Computed values

Calculations on H at an interstitial site in low-density amorphous InGaZnO4, ρ = 5.24 g cm⁻³ (168-atom sample no. 1) with r2SCAN + transition-state theory (remark: a learned potential made the glass; the activation energy is too high, to judge by measurements) yield an activation energy of diffusion for the defect in the +1 charge state, 100–400 °C of 1.21 eV and a log10 of the frequency factor D0 for diffusion in cm²/s, charge +1, 100–400 °C of -1.7.

Calculations on a-In-Al-Zn-O (In:Al:Zn = 3:1:2) containing an H_i defect (mean over samples) with r2SCAN + transition-state theory (remark: a learned potential made the glass; the activation energy is too high, to judge by measurements on In-Ga-Zn oxides) yield an activation energy of diffusion for the defect in the +1 charge state, 100–400 °C of 1.26 eV.

With HSE06 (relaxed in HSE06) + transition-state theory with r2SCAN prefactors, we obtain for interstitial H in amorphous In2O3 (180-atom sample no. 7) (remark: a learned potential made the glass; the activation energy is too high, to judge by measurements) an activation energy of diffusion for the defect in the +1 charge state, 100–400 °C of 1.09 eV and a log10 of the frequency factor D0 for diffusion in cm²/s, charge +1, 100–400 °C of -2.4.

With HSE06 (relaxed in HSE06) + transition-state theory with r2SCAN prefactors, we obtain for an O vacancy in amorphous In-Ga-Zn oxide (In:Ga:Zn = 2:3:1) (174-atom sample no. 8) (remark: a learned potential made the glass; not checked against measurements; corrected for the glass's own relaxation) an activation energy of diffusion for the defect in the +2 charge state, 100–400 °C of 1.05 eV and a log10 of the frequency factor D0 for diffusion in cm²/s, charge +2, 100–400 °C of -2.0.